Ti3AlO in Cmcm, No. 63, face: (0 1 0)
functional: r²SCAN
E_surf of the energetically most favourable (010) termination: 1.72 J/m²
WF of the (010) termination with the lowest surface energy: 3.81 eV

La4AsTe3 in Cmmm, No. 65, face: (0 1 0)
functional: r²SCAN
E_surf of the energetically most favourable (010) termination: 0.37 J/m²
WF of the (010) termination with the lowest surface energy: 2.81 eV

La2Pd4Al3 in Cmce, No. 64, face: (0 1 0)
functional: r²SCAN
E_surf of the energetically most favourable (010) termination: 0.90 J/m²
WF of the (010) termination with the lowest surface energy: 2.24 eV

Sc2CuSi in P21/m, No. 11, face: (0 1 0)
functional: r²SCAN
E_surf of the energetically most favourable (010) termination: 1.60 J/m²